First-principles data

[optB88-vdW//rev-vdW-DF2] the reaction MoO2Cl2* → MoOCl2* + O* on Mo(110) precovered with 7.1 CO per nm², 1.12 nm² cell (remark: the same calculation in rev-vdW-DF2 missed its lab check on clean surfaces' barriers; it may split as it lands): activation energy from the adsorbed reactant = 0.32 eV
[r²SCAN+rVV10] a free-standing (111) film of 10 cation layers cut from polar orthorhombic (Pca21) HfO2, polar axis c, with 1 × (OH⁻ added on the positive face and H⁺ added on the negative face) per 45 Å² cell (remark: not checked against measurements): percentage change from bulk in the separation of cation layers 1 and 2 (labelled from the positively polarised face) = 0.4 %, percentage change from bulk in the separation of cation layers 2 and 3 (labelled from the positively polarised face) = -0.2 %, percentage change from bulk in the separation of cation layers 3 and 4 (labelled from the positively polarised face) = 0.0 %, percentage change from bulk in the separation of cation layers 4 and 5 (labelled from the positively polarised face) = 0.0 %, percentage change from bulk in the separation of cation layers 5 and 6 (labelled from the positively polarised face) = 0.0 %, percentage change from bulk in the separation of cation layers 6 and 7 (labelled from the positively polarised face) = 0.0 %
[transition-state theory with Eckart tunneling on PW6B95-D3(BJ)//ωB97X-D3(BJ)] gas-phase ligand-exchange reaction Hf(CH3O)4 + SiH3N(CH3)2 → Hf(N(CH3)2)(CH3O)3 + SiH3OCH3 (remark: not checked against measurements; part of the path wasn't followed, so the barrier may be higher): log10 of the high-pressure-limit rate constant (cm³ molecule⁻¹ s⁻¹) at 100 °C = -18.6, log10 of the high-pressure-limit rate constant (cm³ molecule⁻¹ s⁻¹) at 200 °C = -17.9, log10 of the high-pressure-limit rate constant (cm³ molecule⁻¹ s⁻¹) at 300 °C = -17.3, log10 of the high-pressure-limit rate constant (cm³ molecule⁻¹ s⁻¹) at 400 °C = -16.9
[LAK with a full core hole on r²SCAN geometries] a-InGaZnO (In:Ga:Zn = 10:1:1), O atom (neighbours Ga at 2.03 Å (which has 5 O), In at 2.11 Å (6 O), In at 2.16 Å (6 O)), 1 eV broadening applied, energies calibrated with the experimental ZnO peak, for defect-free quenched realization 6 after reorganising to a lower-energy structure (remark: such values missed their lab check; a learned potential made the glass): photon energy of the 5th of 5 absorption maxima at the oxygen K edge = 546.2 eV
[hybrid DFT (HSE06)] wurtzite AlN (P63mc), Hf on Al's site next to O on N's site, charge -1, spin 1/2, about Cs symmetry, nucleus: Al with 3 N at 1.94 to 1.96 Å, 2.7 Å from the atom with the most spin (remark: the isotropic part lacks core polarization): isotropic component of the aluminum-27 hyperfine interaction = -94.7 MHz, b(²⁷Al) = (A∥ − A_iso)/2 = -6.37 MHz
[PBEsol ΔSCF on r²SCAN+rVV10 geometries] Si(100)-(2×1) with one OH and one H coadsorbed on each dimer in a non-alternating arrangement along the row, N atom (in a molecule with no bond to the surface; bonded to 3 C; accepting an H bond from O) of intact adsorbed NEt3, at a coverage of 0.85/nm² (remark: the surface is metastable, as it has a lower form): N 1s core-level binding energy (CLBE, from the surface's pre-adsorption vacuum level, aligned to one measured peak) = 404.25 eV
[r²SCAN+rVV10] O vacancy in the near-interface region of amorphous Al2O3 on a single MoS2 layer, z = 2.6 Å into a-Al2O3 (z = 0 at interface 2), bonding neighbors: 3 Al (remark: one site in one model; a nearby site is lower; a lower state of another sort isn't counted; not converged with the cell's size; a lower structure may be missing; the same calculation in HSE06 missed its lab check): (+2/+1) charge transition level above the VBM of monolayer MoS2 = 1.38 eV
[HISS] hydrogen interstitial defect in a-In-Zn-O, In/Zn = 1/1, 162-atom cell, configuration 1, Fermi energy at the conduction band edge, ½H2 reference (remark: a learned potential made the glass; not checked against measurements): formation energy at the energetically preferred site for net charge -1, taking only the hydride form for the -1 state = 0.50 eV
[ωB97X-D3(BJ)] gas-phase ligand exchange Ti(CH3)CpCl2 + Al(CH3)3 → Ti(CH3)2CpCl + Al(CH3)2Cl: new Ti–C bond length in the first product = 2.07 angstrom, Mayer's bond order for the new titanium-carbon bond in the first-listed product = 1.15, q_Hirshfeld(Ti) in product 1 = 0.40 e, Al–Cl internuclear separation for the new bond in the second-listed product = 2.11 angstrom, Al-Cl Mayer BO (bond formed, product 2) = 1.14, q_Hirshfeld(Al) in product 2 = 0.58 e
[r²SCAN+rVV10] a shorted capacitor of polar (Pca21) ZrO2 (001) between Ti-ended TiN(111) electrodes, 8 cation planes thick, rock-salt TiN strained to fit the film, abrupt single-domain model, polarization counted from cubic fluorite, with 1 O added for each outermost cation at its top interface, polarized away from the top interface, planes counted from the interface that the polarization points away from (remark: not checked against measurements): mean QTAIM charge of the cations in cation plane 1 = 2.67 e, mean QTAIM charge of the cations in cation plane 2 = 2.68 e, mean QTAIM charge of the cations in cation plane 3 = 2.68 e, mean QTAIM charge of the cations in cation plane 4 = 2.68 e, mean QTAIM charge of the cations in cation plane 5 = 2.68 e, mean QTAIM charge of the cations in cation plane 6 = 2.68 e
[harmonic transition-state theory on optB88-vdW//rev-vdW-DF2] Si3H8* → SiH3SiHSiH3* + H* on the Si-terminated TaSi2(10-12) surface with 3.9 N(CH3)2/nm² preadsorbed, 1.53 nm² surface supercell (remark: the same calculation in rev-vdW-DF2 missed its lab check on clean surfaces' barriers; the saddle has no imaginary mode on a rigid slab; the layer rearranges into a higher form than its reference, and a lower one may exist; the saddle is mainly another motion than the bond's breaking): log10(reaction probability per collision from the gas) at 300 °C, site blocking by the layer ignored = -12.3
[HSE06-D3(BJ) on r²SCAN+rVV10 geometries] a bilayer of HfSSe (S-Hf-Se from the bottom) on HfSe2 sliding from AbC AcB to AbC BaC stacking, sites lettered from the bottom, anions in capitals, strained to a common lattice (remark: not checked against measurements): change in the potential step ΔV = V(vacuum above) − V(vacuum below) = -51.5 mV, reversible 2D polarisation P⊥ (half the absolute change in perpendicular dipole moment per unit area) = 0.228 pC/m